First-principles data

We ran r²SCAN on GaGdIn6Se20 (P21) (remark: the magnetic order is undecided) and found that its net magnetic moment μ is 0.25 Bohr magnetons per atom. When Ca3Ni2 (R-3) is calculated with r²SCAN, the net magnetic moment μ is 0.00 Bohr magnetons per atom. We ran r²SCAN+rVV10 on CdZn3As2Cl2 (Pmc21) and found that its net magnetic moment μ is 0.00 Bohr magnetons per atom. When VZn4Zr (P4/mmm) is calculated with r²SCAN, the net magnetic moment μ is 0.00 Bohr magnetons per atom. We ran r²SCAN+rVV10 on GdO (gadolinium(II) oxide) (P63/mmc) and found that its net magnetic moment μ is 0.00 Bohr magnetons per atom. We ran r²SCAN+U on CrNb15Ni8O48 (P1) (remark: the magnetic order is undecided) and found that its net magnetic moment μ is 0.04 Bohr magnetons per atom. We ran r²SCAN on BO5SiY (P3121) and found that its net magnetic moment μ is 0.00 Bohr magnetons per atom. We ran r²SCAN on AlN (P42/mnm) and found that its net magnetic moment μ is 0.00 Bohr magnetons per atom. We ran r²SCAN+rVV10 on F8Mg2NiO6S2 (C2/m) and found that its net magnetic moment μ is 0.00 Bohr magnetons per atom. When Ba2Ru3Ga8 (C2/m) is calculated with r²SCAN, the net magnetic moment μ is 0.00 Bohr magnetons per atom. We ran r²SCAN on Ba3SrAl8 (R3m) and found that its net magnetic moment μ is 0.00 Bohr magnetons per atom. We ran r²SCAN on AgBO2 (Cc) and found that its net magnetic moment μ is 0.00 Bohr magnetons per atom. We ran r²SCAN on Cu10F7K5Mg2Sb4Se2 (I4/mmm) and found that its net magnetic moment μ is 0.00 Bohr magnetons per atom. We ran r²SCAN+U on AlLa2O6V (C2/m) and found that its net magnetic moment μ is 0.00 Bohr magnetons per atom. When B2Ga2O7Sr (Cmcm) is calculated with r²SCAN, the net magnetic moment μ is 0.00 Bohr magnetons per atom. We ran r²SCAN on β-cuprous thiocyanate (P63mc) and found that its net magnetic moment μ is 0.00 Bohr magnetons per atom. When CeHf2N4 (Cmcm) is calculated with r²SCAN, the net magnetic moment μ is 0.00 Bohr magnetons per atom. We ran r²SCAN+U on BeCa7Mn8O48Te8 (P1) (remark: the magnetic order is undecided) and found that its net magnetic moment μ is 0.00 Bohr magnetons per atom. We ran PBEsol on N3PdW2 (P-6m2) and found that its net magnetic moment μ is 0.00 Bohr magnetons per atom. We ran r²SCANh on Be7Ge8MgN16 (P1) and found that its net magnetic moment μ is 0.00 Bohr magnetons per atom. We ran r²SCAN+rVV10 on AlIn2Sb3 (Cmc21) and found that its net magnetic moment μ is 0.00 Bohr magnetons per atom. We ran r²SCAN+rVV10 on AlBi4CsSn6Ti21 (Amm2) and found that its net magnetic moment μ is 0.00 Bohr magnetons per atom. We ran r²SCAN+rVV10 on AgBa2O3 (Immm) and found that its net magnetic moment μ is 0.00 Bohr magnetons per atom. When double perovskite CdO6Sr2Te is calculated with r²SCAN+rVV10, the net magnetic moment μ is 0.00 Bohr magnetons per atom. When Li2Pt3Th (P6/mmm) is calculated with r²SCAN, the net magnetic moment μ is 0.00 Bohr magnetons per atom. We ran HSEsol on MgTe (F-43m) and found that its net magnetic moment μ is 0.00 Bohr magnetons per atom. When LuAu3O6 (P-3m1) is calculated with r²SCAN, the net magnetic moment μ is 0.00 Bohr magnetons per atom. We ran r²SCAN on Cu11Ge5Hg4Te20 (I-42m) and found that its net magnetic moment μ is 0.00 Bohr magnetons per atom. We ran HSE06 on BeGa2O4 (R-3) and found that its net magnetic moment μ is 0.00 Bohr magnetons per atom. We ran r²SCAN on BaNi2B2 (Cmcm) and found that its net magnetic moment μ is 0.00 Bohr magnetons per atom. When Li47NO23Tc (Pm) is calculated with PBE0 (remark: the magnetic order is undecided), the net magnetic moment μ is 0.04 Bohr magnetons per atom. When PoO(TeO3) (Ima2) is calculated with r²SCAN+rVV10, the net magnetic moment μ is 0.00 Bohr magnetons per atom.